{"formula": "Mn-Fe-Ga compound Mn₅FeGa₂", "sg": "P4̄m2", "xc": "r2SCAN meta-GGA", "ΔE_f [eV atom⁻¹]": -0.14}
{"formula": "RbI₂Cl", "sg": "Pnma", "xc": "DFT (PBE)", "ΔE_f [eV atom⁻¹]": -0.97}